First-principles data

With r²SCAN on HSE06 geometries, we obtain for Si on Hf's site next to interstitial O in monoclinic HfO2 [P21/c] (charge +1, spin 1/2, about C1 symmetry, nucleus: Hf with 8 O at 2.03 to 2.68 Å, 2.68 Å from the atom with the most spin) (remark: the isotropic part lacks core polarization) an isotropic ¹⁷⁷Hf hyperfine coupling a of -4.16 MHz and an axial ¹⁷⁷Hf hyperfine coupling b (A∥ = a + 2b) of -0.20 MHz.
With PBEsol on HSE06 geometries, we obtain for the F-H pair (F$_{O}$–H$_{i}$) in HZO [Pc] (polar orthorhombic phase, Hf and Zr in alternate (001) planes, charge -1, spin 1/2, on the O site with 1 Hf and 2 Zr at a mean 2.11 Å, about C1 symmetry, nucleus: Hf with 7 O at 2.04 to 2.25 Å, 3.45 Å from the atom with the most spin) (remark: hardly checked against measurements for such a metal; this charge is never the stable one; the isotropic part lacks core polarization) an isotropic ¹⁷⁷Hf hyperfine coupling a of 18.8 MHz and an axial ¹⁷⁷Hf hyperfine coupling b (A∥ = a + 2b) of -0.28 MHz.
Calculations on a vacancy of O next to interstitial H in HfSiO4 [I41/amd] (charge -2, spin 1/2, about C1 symmetry, nucleus: Hf with 1 H at 2.02 Å and 7 O at 2.09 to 2.33 Å, 3.13 Å from the atom with the most spin) with PBEsol on HSE06 geometries (remark: hardly checked against measurements for such a metal; the orbital term is left out, and may be large; the isotropic part lacks core polarization) yield an isotropic ¹⁷⁷Hf hyperfine coupling a of 73.8 MHz and an axial ¹⁷⁷Hf hyperfine coupling b (A∥ = a + 2b) of 8.40 MHz.
Calculations on Hf on Si's site next to interstitial H in alpha-quartz SiO2 [P3221] (charge 0, spin 1/2, about C1 symmetry, nucleus: Hf with 4 O at 1.91 to 1.93 Å and 1 H at 2.34 Å, part of the defect, 2.34 Å from the atom with the most spin) with r²SCAN on HSE06 geometries (remark: this charge is never the stable one; the isotropic part lacks core polarization) yield an isotropic ¹⁷⁷Hf hyperfine coupling a of -2.65 MHz and an axial ¹⁷⁷Hf hyperfine coupling b (A∥ = a + 2b) of 4.14 MHz.